Calculated properties

V4CrRu (Cmmm) / r²SCAN, from the Fermi surface / mean plasma frequency: 5.36 eV
TaNb6Cd7 (Amm2, orthorhombic) / r2SCAN meta-GGA / ΔHf: 0.04 eV/atom
Ge4Se3 (P-31m, trigonal) / HSE06 hybrid DFT / magnetization M: 0.00 μ_B/atom
IrSi3As3 (Cm, monoclinic) / r2SCAN meta-GGA / orientationally averaged coefficient of linear thermal expansion αL at 300 K from fully quasiharmonic r²SCAN calculations: 5.8 ppm/K / r²SCAN fraction of the positive part of CTE(300 K) compensated by modes with γi < 0: 1 %
Si2Te3 (C2/c) / r²SCAN+rVV10 / phonon thermal conductivity κph in the direction where it is highest, from the Boltzmann equation with r2SCAN at 300 K: 6.48 W m-1 K-1
TlSc3Te5 (40-3) surface (C2/m, monoclinic) / r2SCAN meta-GGA / surface formation energy: 0.35 J/m²
CaLaSiI3 (0001) surface (P-3m1, trigonal) / r2SCAN meta-GGA / E_vac − EF: 4.43 eV
Ta3Sn (Pm-3n) / r2SCAN meta-GGA / shear elastic modulus: 39 GPa / modulus of elasticity: 110 GPa
α-Ga2O3 (R-3c), carriers: electrons / full matrix elements in PBEsol, on HSE06's bands / electron mobility calculated with full electron–phonon matrix elements: 420 cm2/V·s
CsCl-type lithium auride (Pm-3m, cubic), nonmagnetic calculation / r²SCAN+rVV10 / density: 11.69 g/cm³ / cohesive energy per atom: 3.21 eV/atom / DOS at the Fermi level: 0.224 per eV per atom
aluminum orthoborate (C2/c, monoclinic) / HSE06 hybrid DFT / calculated band-gap energy: 6.90 eV
MgNi4P3 (P4/mmm, tetragonal) / linear response in r²SCAN / electron-phonon mass enhancement parameter λ: 0.39
ZrNb8 (21-30) surface (P-31m, trigonal) / r2SCAN meta-GGA / surface formation energy: 2.26 J/m²
AgPbZrVO6 (R3m, rhombohedral) / a fit to the RPA's screening (on r²SCAN's bands) / inverse screening length: 1.41 Å⁻¹
Fr2CsH3 (Cmcm, orthorhombic) / HSE06 hybrid DFT / calculated band-gap energy: 3.11 eV
KZnAs (P63/mmc), (11-22) surface / r²SCAN+rVV10 / surface formation energy: 0.65 J/m²
LiGeAsO5 (P-1, triclinic) / r2SCAN meta-GGA / mean atomic volume: 10.4 Å^3/atom
SmMoO3 (Pnma, orthorhombic), temperature: 300 / Boltzmann equation in r²SCAN+U / mean relative phonon linewidth at 300 K (r2SCAN+U): 2.7 % / off-diagonal share of the phonon thermal conductivity at 300 K in an r2SCAN+U BTE calculation: 10.00 %
ScInO3 (R-3) / HSE06 hybrid DFT / calculated min. direct gap: 5.13 eV / calculated E_gap with SO coupling: 4.92 eV / density: 5.68 g/cm³ / ΔE vs. competing phases: 39 meV atom⁻¹
CsCdIBr2 (112) surface (P4/mmm, tetragonal) / r2SCAN meta-GGA / surface formation energy: 0.12 J/m²
TiNbN2 (P63/mmc) / GGA-PBEsol / compression modulus: 319 GPa
Rb3Ag (P21/m, monoclinic) / r2SCAN meta-GGA / magnetization M: 0.00 μ_B/atom
Cu2Mg2CdTe4 (10-11) surface (P-3m1, trigonal) / r²SCAN+rVV10 / surface formation energy: 0.42 J/m²
chalcopyrite CuBS2 / r2SCAN meta-GGA / lattice thermal conductivity along the a axis at 300 K from the Boltzmann transport equation with r2SCAN: 10.99 W m-1 K-1 / phonon thermal conductivity along b at 300 K from r²SCAN Boltzmann transport calculations: 10.99 W m-1 K-1 / c-axis lattice thermal conductivity at 300 K from the Boltzmann transport equation with r2SCAN: 12.80 W m-1 K-1 / phonon mean free path at which the normalized cumulative κL reaches 0.5 (BTE with r2SCAN, T = 300 K): 220.7 nm / average lattice thermal conductivity κL at 300 K without isotope scattering (Boltzmann transport equation, r2SCAN): 11.76 W m-1 K-1 / τ_4ph⁻¹/τ_tot⁻¹ for heat-carrying modes (r2SCAN-BTE, T = 300 K): 8.1 %